Computed values

## Ba2SnTeS6 [Pmn21]
r²SCAN results
reflectivity at 589 nm: 30.84 %
real part of the complex refractive index at 589 nm: 3.467
k (589 nm): 0.313
real part of the complex refractive index at 193 nm: 1.923
k (193 nm): 1.922